{"formula": "F-43m GaN(110) on P-3m1 SrMg2Sb2(0001)", "xc": "r2SCAN+rVV10", "work of separation [J/m^2]": 1.26, "minimum atom–atom distance between film and substrate [angstrom]": 2.01, "interface dipole (ID) [eV]": 0.971}